Calculated properties

Q: What does PBE0@PBE give for SnCSi2O8 (C2) (P = 4 GPa)?
A: The theoretical E_g is 5.57 eV.

Q: What does DFT (PBEsol) give for intermetallic Co2PdNi2 (R-3m) (P = 20 GPa)?
A: The net magnetic moment μ is 1.00 μB per atom.

Task: estimate the DFT (LDA) result for In2Ga2N3F3 (R3).
Answer: formation energy -1.21 eV/atom

Q: What does PW91 give for manganese nickel nitride (Mn2Ni2N) (Cmmm)?
A: The electronic density of states near the Fermi level (within about 0.2 eV) is 0.737 states/eV per atom, the spin polarisation near the Fermi level is -26.36 % and the largest on-site spin moment is 2.608 μB.

Task: estimate the DFT (PBE) result for beta-brass (CuZn) (Pm-3m).
Answer: formation energy -0.08 eV/atom
In the lab, it shows a formation enthalpy of -23.45 kJ/mol (β′, 298 K).

Task: estimate the MACE-MPA-0 (machine-learned potential) result for indium gallium sulfide (InGaS3) (R-3).
Answer: atomic volume 20.7 Å^3/atom

Task: estimate the DFT (PBE) result for Ta2CrCN2 (P-6m2) (cell parameters taken from Ta2WCN2) (remark: doubtful).
Answer: theoretical E_g 0.00 eV

Task: estimate the PET-MAD-S 1.6 (machine-learned potential) result for AlB6N4Sb3 (Cm).
Answer: atomic volume 12.2 Å^3/atom

Q: What does DFT (PBE) give for W6ZnSiSe6 (P-6) (under uniaxial strain of +2.25% in the [0001] direction, other dimensions fixed)?
A: The electronic density of states near the Fermi level (within about 0.4 eV) is 0.320 states/eV per atom, the strain energy per atom is 7.697 meV/atom and the uniaxial stress (tension positive) is 5.791 GPa.

Task: estimate the DFT (PBEsol) result for an isolated sheet of niobium tin sulfide (NbSnS4).
Answer: work function 5.67 eV

Q: What does DFT (PBE) give for indium gallium aluminum phosphide (In3Ga4AlP8) (Pm)?
A: The lattice constant a is 6.961 Å, the cell length b is 4.007 Å, the unit cell dimension c is 13.30 Å, the mass density is 4.081 g/cm³, the ⟨d_NN⟩ is 2.414 Å and the cell angle beta (conventional cell) is 99.90 degrees.

Q: What does DFT (PBEsol) give for zirconium hafnium nitride (ZrHf3N4) (C2/m)?
A: The electronic density of states near the Fermi level (within about 0.2 eV) is 0.313 states/eV per atom.

Task: estimate the PET-OMat-S (machine-learned potential) result for Cr3Fe3Ni2C2 (P-4m2) (+1.6% uniaxial strain along [110]).
Answer: atomic volume 10.7 Å^3/atom

Task: estimate the AM05 result for V3Sb2Se3 (P-62m).
Answer: electronic density of states near the Fermi level (within about 0.2 eV) 0.831 states/eV per atom, spin polarisation near the Fermi level 49.01 % and largest on-site spin moment 1.069 μB

Q: What does hybrid DFT (HSE06) give for wurtzite aluminum arsenide (P63mc)?
A: The theoretical E_g is 2.41 eV.
Experiment gives AlAs (cubic, F-43m) a band gap of 2.16 eV (indirect).

Task: estimate the DFT (PBEsol) result for gallium lutetium oxide (GaLuO3) (R-3).
Answer: Voigt–Reuss–Hill shear modulus 66.65 GPa, Hill Young's modulus E_H 178.4 GPa, elastic tensor component C11 304.4 GPa, elastic tensor component C12 165.0 GPa, elastic tensor component C13 116.7 GPa and elastic tensor component C33 264.6 GPa

Q: What does DFT (PBE) give for thallium indium bismuth fluoride (TlInBi2F8) (Cm) (under uniaxial strain of +1% in the [100] direction, other dimensions fixed)?
A: The strain energy per atom is 0.026 meV/atom and the uniaxial stress (tension positive) is 0.513 GPa.

Task: estimate the MACE-MPA-0 (machine-learned potential) result for hafnium titanium vanadium nitride (HfTiV2N4) (P2/m) (+2% isotropic strain within the (001) plane).
Answer: strain energy per atom 8.232 meV/atom and average in-plane normal stress (+ tensile, − compressive) 6.738 GPa

Q: What does HSE06@PBE give for lead strontium hafnium oxide (PbSrHf2O6) (Amm2)?
A: The theoretical E_g is 4.95 eV.

Task: estimate the DFT (PBE) result for Al2AsP (P3m1).
Answer: lowest ω_opt(Γ) (< 0 if imaginary) 87.80 1/cm and mean high-frequency relative permittivity 8.812

Task: estimate the DFT (PBE) result for NiCu (P-6m2) (remark: doubtful: it includes the strain energy of another functional's geometry).
Answer: total energy with respect to the P4/mmm structure -20.98 meV/atom

Q: What does HSE06@PBE give for CdMgGa4O8 (F-43m) (+2% biaxial strain in the (001) plane, other dimensions held)?
A: The theoretical E_g is 3.58 eV.

Task: estimate the PBEsol+U result for galaxite (manganese aluminate).
Answer: net magnetic moment μ 0.00 μB per atom

Q: What does DFT (r2SCAN) give for TaNbAsP (Pmm2) (+0.75% biaxial strain in the (001) plane)?
A: The strain energy per atom is 2.040 meV/atom and the average in-plane normal stress (+ tensile, − compressive) is 2.774 GPa.